DFT results

Ni2RhCu5 intermetallic (space group Pbam, No. 55) was studied in r2SCAN, where its interband contribution to ε_2 at 3 eV equals 12 and its interband contribution to ε_2 at 5 eV equals 4.8.
ScAu2Zn2 intermetallic (space group P21/m, No. 11) was studied in r2SCAN, where its lightness (L*) equals 81, its CIELAB red-green coordinate a* equals 2, its CIE b* equals 5 and its colour coordinate C* (CIELAB) equals 5.
ZrTa2Fe3 (space group P4/mmm) was studied in r2SCAN, where its distance between the nearest tantalum and iron atoms equals 2.59 Å and its distance between the nearest zirconium and iron atoms equals 2.82 Å.
cesium uranium plutonium oxide (Cs2U3PuO12) (space group R-3m, No. 166) was studied in r²SCAN+U, where its formation enthalpy equals -3.11 eV per atom.
Within r²SCAN+SOC, Fe3Ga intermetallic (space group I4/mmm, No. 139) is found to have a magnetocrystalline anisotropy coefficient of 1.75 MJ/m³, a magnetocrystalline anisotropy (MCA) of 0.18 meV per magnetic atom, a magnetocrystalline anisotropy field μ₀H_A of 2.4 T, a magnetic hardness parameter κ of 0.82, a theoretical (BH)_max of 652 kJ/m³ and a spin magnetization μ₀M of 1.81 T.
Within r2SCAN, strontium rhodium phosphide (SrRhP) (space group P213, No. 198) is found to have a Sr 4d partial density of states at the Fermi level per eV per Sr atom of 0.15, a Rh 4d partial density of states at the Fermi level per eV per Rh atom of 0.25 and a P 3p partial density of states at the Fermi level per eV per P atom of 0.20.
Within r2SCAN, MnNi5 intermetallic (space group Cmmm, No. 65) is found to have an absorption cross section per particle volume (C_abs/V) for a small sphere immersed in water, 400 to 700 nm of 14 μm²/μm³ and an absorption cross section per particle volume (C_abs/V) for a small sphere immersed in water, 700 to 1350 nm of 4.2 μm²/μm³.
Within r²SCAN+rVV10, calcium bismuth oxide (CaBi2O4) (space group R-3m, No. 166) is found to have a 6s-projected electron count per Bi site in the occupied bands of 1.7, a band center ε_6s − E_VBM of occupied Bi states of -8.20 eV, a 6p-projected electron count per Bi site in the occupied bands of 1.6, a band center ε_6p − E_VBM of occupied Bi states of -3.12 eV, a 2p-projected electron count per O site in the occupied bands of 5.1 and a band center ε_2p − E_VBM of occupied O states of -1.98 eV.